DD-r2SCANH with spin-orbit coupling gives Tl4Sr8AlNb10ReO40 (P4/m) a calculated band gap of 2.5 eV.
r2SCAN+rVV10 predicts that chalcopyrite AIS has a calculated band gap of 0.8 eV. When it is measured, the band gap is 1.9 eV (chalcopyrite, direct, at unspecified low temperature, electroreflectance).
HSE06 gives LaSe6Ta3 (P6_3/mcm, #193) a calculated band gap of 0.7 eV.
r2SCAN gives KN2O4Ti4 (P2_1/m, #11) a calculated band gap of 0.0 eV.
r2SCAN predicts that B2BeO6Sn (R-3, #148) has a calculated band gap of 4.6 eV.
r2SCAN predicts that Ga5N7ZnZr (P2_1, #4) has a calculated band gap of 2.5 eV.
HSE06 gives potassium metagermanate (Cmc2_1, #36) a calculated band gap of 4.9 eV.
G0W0 with spin-orbit coupling gives selenium trioxide (R-3c, #167) a calculated band gap of 2.4 eV.
HSE06 predicts that Pb3O2(OH)2·H2O (P4_2/nmc, #137) has a calculated band gap of 4.0 eV.
r2SCAN gives La2OSc2SiSn (C2/m, #12) a calculated band gap of 0.0 eV.
HSE06 with spin-orbit coupling gives AgZnInTe3 (Cm) a calculated band gap of 0.8 eV.
HSE06 predicts that Co2Th3N5 (Immm) has a calculated band gap of 0.0 eV.
HSE06 predicts that NiP20Si10W5 (Cmc2_1, #36) has a calculated band gap of 1.0 eV.
r2SCAN+rVV10 predicts that BrC2IO2Os (Cc, #9) has a calculated band gap of 2.2 eV.
r2SCAN predicts that AuCuLuPd5RuSc7 (P4/nmm, #129) has a calculated band gap of 0.0 eV.
HSE06 gives Ba2OTe (P4/nmm) a calculated band gap of 2.6 eV. When it is measured, the optical gap is 3.0 eV (approximate value).
r2SCAN predicts that Ca6Ge7Ni16 (Fm-3m, #225) has a calculated band gap of 0.0 eV.
HSE06+D3 gives CdCuGeLiS4 (I-4, #82) a calculated band gap of 2.6 eV.
vdW-DF3-opt2 gives BrI4Pb2Rb (P2_1/c, #14) a calculated band gap of 2.5 eV.
HSE06 gives lithium disilicate (P2/c, #13) a calculated band gap of 7.1 eV.
DD-RSH-CAM with spin-orbit coupling gives O4SiSn (I4_1md, #109) a calculated band gap of 5.9 eV.
r2SCANh predicts that Sr8ZrTi6TeO24 (P-1) has a calculated band gap of 1.4 eV.
HSE06 gives SrLaInSeS3 (Pnma) a calculated band gap of 2.4 eV.
r2SCAN predicts that AuTi15O32 (P-1) has a calculated band gap of 0.7 eV.